At the B3LYP-D4/C-PCM with no outer waters level, [Bi(SO4)2(H2O)6]⁻ dissolved in water (distorted dodecahedral, singlet, ligand bound by 2 sulfuryl O; ligand, in any protonation state: sulfate) shows a shortest bond length from Bi to the ligand's sulfuryl O of 2.438 Å, a longest bond length from Bi to the ligand's sulfuryl O of 2.466 Å, a shortest bond length from Bi to water of 2.403 Å and a longest bond length from Bi to water of 2.617 Å.